Calculated properties

crystal	system	theory	remark	result
Si(100)-(2×1):H with one H per dimer atom	GeCl4 adsorbed, 1.18 nm² cell	transition-state theory on HSE06-D3(BJ)//r2SCAN+rVV10	not checked against measurements	log10 of the rate constant of molecular desorption in s⁻¹ (150 °C) 11.3; log10 of the rate constant of molecular desorption in s⁻¹ (250 °C) 12.2; log10 of the rate constant of molecular desorption in s⁻¹ (350 °C) 12.8; log10 of the rate constant of molecular desorption in s⁻¹ (450 °C) 13.1
amorphous SiO2 surface bearing 4.1 OH groups per nm²	MoO2Cl2 adsorbed on a full inhibitor layer of tris(dimethylamino)(methyl)silane (bound by SiMe(NMe2)3 + H* → SiC5H15N2* + C2H7N; 1.4 per nm²), 1.45 nm² cell	transition-state theory on optB88-vdW//r2SCAN+rVV10	not checked against measurements; one patch of a glass that a learned potential made; the slab has a lower form; with estimated vibrations	log10 of the rate constant of molecular desorption in s⁻¹ (250 °C) 11.5; log10 of the rate constant of molecular desorption in s⁻¹ (400 °C) 13.1
clean copper (111) surface	methoxo(methyl)bis(methylcyclopentadienyl)hafnium adsorbed on a full inhibitor layer of butanethiol (bound by BuSH → C4H9S* + ½ H2; 6.1 per nm²), less one molecule per cell,, 1.48 nm² cell	transition-state theory on r2SCAN+rVV10	not checked against measurements; with estimated vibrations	log10 of the rate constant of molecular desorption in s⁻¹ (150 °C) 12.2
clean ruthenium (0001) surface	HfCl4 adsorbed on a full inhibitor layer of acetic acid (bound by AcOH → C2H3O2* + ½ H2; 7.6 per nm²), 1.57 nm² cell	transition-state theory on optB88-vdW//r2SCAN+rVV10	not checked against measurements; with estimated vibrations	log10 of the rate constant of molecular desorption in s⁻¹ (150 °C) 12.2; log10 of the rate constant of molecular desorption in s⁻¹ (250 °C) 13.0
amorphous HfO2 surface bearing 6.7 OH groups per nm²	tricarbonyl(trimethylenemethane)ruthenium adsorbed on a full inhibitor layer of acetylacetone (enol) (bound by Hacac + OH* → C5H7O2* + H2O; 3.3 per nm²), less one molecule per cell,, 1.19 nm² cell	transition-state theory on r2SCAN+rVV10	not checked against measurements; one patch of a glass that a learned potential made; with estimated vibrations	log10 of the rate constant of molecular desorption in s⁻¹ (150 °C) 12.7
amorphous Si3N4 film surface with NH2 and NH site densities of 4.3 and 4.3 nm⁻², respectively	(cyclopentadienyl)tris(dimethylamido)hafnium adsorbed on a full inhibitor layer of benzenethiol (bound by PhSH + NH2* → C6H5S* + NH3; 3.4 per nm²), 1.16 nm² cell	transition-state theory on HSE06-D3(BJ)//r2SCAN+rVV10	not checked against measurements; one patch of a glass that a learned potential made; the slab has a lower form; with estimated vibrations	log10 of the rate constant of molecular desorption in s⁻¹ (150 °C) 11.1; log10 of the rate constant of molecular desorption in s⁻¹ (250 °C) 12.7
(0001) face of AlN with NH2 on three quarters of the surface aluminum atoms and NH3 on the remainder, after MoOCl4 converts one N-H* site to N-MoOCl3* with loss of HCl	H2 adsorbed, 1.00 nm² cell	transition-state theory on rev-vdW-DF2//r2SCAN+rVV10	not checked against measurements; the polar slab has an unscreened field; the precursor's own reaction is doubtful; the reference surface relaxed to a lower form	log10 of the rate constant of molecular desorption in s⁻¹ (150 °C) 12.8; log10 of the rate constant of molecular desorption in s⁻¹ (250 °C) 12.7; log10 of the rate constant of molecular desorption in s⁻¹ (350 °C) 12.7; log10 of the rate constant of molecular desorption in s⁻¹ (450 °C) 12.6
pristine TiN(100)	tricarbonyl(cycloheptatriene)molybdenum adsorbed on a full inhibitor layer of butanal (bound by butanal → C4H7O* + ½ H2; 5.6 per nm²), 1.78 nm² cell	transition-state theory on optB88-vdW//r2SCAN+rVV10	not checked against measurements; its electronic state is in doubt; with estimated vibrations	log10 of the rate constant of molecular desorption in s⁻¹ (150 °C) 9.2; log10 of the rate constant of molecular desorption in s⁻¹ (250 °C) 10.9; log10 of the rate constant of molecular desorption in s⁻¹ (350 °C) 12.0
pristine NiAl(110)	tetrakis(dimethylamido)hafnium adsorbed on a full inhibitor layer of aniline (bound by aniline → C6H6N* + ½ H2; 4.3 per nm²), 0.92 nm² cell	transition-state theory on rev-vdW-DF2//r2SCAN+rVV10	not checked against measurements; with estimated vibrations	log10 of the rate constant of molecular desorption in s⁻¹ (150 °C) 12.4
Ge(100)-(2×1), with one H on each dimer atom	BCl3 adsorbed, 1.28 nm² cell	transition-state theory on optB88-vdW//r2SCAN+rVV10	not checked against measurements	log10 of the rate constant of molecular desorption in s⁻¹ (150 °C) 12.8
clean tungsten (110) surface	Mo(CO)6 adsorbed on a full inhibitor layer of CF3COOH (bound by CF3COOH → C2OF3* + O* + ½ H2; 3.4 per nm²), 1.48 nm² cell	transition-state theory on r2SCAN+rVV10	not checked against measurements; with estimated vibrations	log10 of the rate constant of molecular desorption in s⁻¹ (150 °C) 12.9
fully H-covered 4H-SiC(0001) with one adatom on each top Si site	Mo(CO)6 adsorbed, 0.98 nm² cell	transition-state theory on HSE06-D3(BJ)//r2SCAN+rVV10	not checked against measurements; on the hexagonally stacked one of this polytype's two terraces	log10 of the rate constant of molecular desorption in s⁻¹ (150 °C) 12.6
amorphous TiO2 surface bearing 4.1 OH groups per nm²	tetrakis(dimethylamido)titanium adsorbed on a full inhibitor layer of butanethiol (bound by BuSH + OH* → C4H9S* + H2O; 2.7 per nm²), 1.46 nm² cell	transition-state theory on rev-vdW-DF2//r2SCAN+rVV10	not checked against measurements; one patch of a glass that a learned potential made; with estimated vibrations	log10 of the rate constant of molecular desorption in s⁻¹ (150 °C) 10.9
amorphous Al2O3 surface bearing 7.2 OH groups per nm²	tricarbonyl(trimethylenemethane)ruthenium adsorbed on a full inhibitor layer of butylphosphonic acid (bound by BuPO3H2 + OH* → PC4H10O3* + H2O; 5.4 per nm²), less one molecule per cell,, 1.11 nm² cell	transition-state theory on rev-vdW-DF2//r2SCAN+rVV10	not checked against measurements; one patch of a glass that a learned potential made; the reference layer relaxed to a lower form; the slab has a lower form; with estimated vibrations	log10 of the rate constant of molecular desorption in s⁻¹ (150 °C) 12.5
monoclinic ZrO2(-111), hydroxylated (4.5 bridging OH per nm²)	tetrakis(dimethylamido)zirconium adsorbed on a full inhibitor layer of acetic acid (bound by AcOH + OH* → C2H3O2* + H2O; 4.5 per nm²), less one molecule per cell,, 1.33 nm² cell	transition-state theory on rev-vdW-DF2//r2SCAN+rVV10	not checked against measurements; with estimated vibrations	log10 of the rate constant of molecular desorption in s⁻¹ (150 °C) 12.9
Si0.5Ge0.5(100)-(2×1), with one Cl on each dimer atom	B2H6 adsorbed, 1.22 nm² cell	transition-state theory on optB88-vdW//r2SCAN+rVV10	not checked against measurements; one random arrangement of the alloy	log10 of the rate constant of molecular desorption in s⁻¹ (150 °C) 12.3; log10 of the rate constant of molecular desorption in s⁻¹ (250 °C) 12.7; log10 of the rate constant of molecular desorption in s⁻¹ (350 °C) 12.9; log10 of the rate constant of molecular desorption in s⁻¹ (450 °C) 13.0